| crystal | space group | system | functional | remark | result |
|---|---|---|---|---|---|
| (110)-oriented ordered Cd$_{0.5}$Hg$_{0.5}$Se$_{0.5}$Te$_{0.5}$ surface | Pmc2$_1$, no. 26 | 7.7 Å thin film | BEEF-vdW | doubtful: it includes the strain energy of another functional's geometry | surface formation energy 0.18 J/m2 |
| Ta$_5$Pd | Cmmm, no. 65 | - | r²SCAN | - | a-axis length 4.679 Å; lattice parameter b 13.52 Å; lattice parameter c 3.312 Å; calculated density 16.03 g/cm³; mean nearest-neighbor separation 2.791 Å; min. internuclear distance 2.775 Å |